Simulation summary

Calculations on the MnCo₅Ga₄(112̄0) surface in R3̄m, rhombohedral with PET-MAD yield a ΔE_ads of undissociated N₂ (relaxed and computed with an ML potential) of -0.89 eV.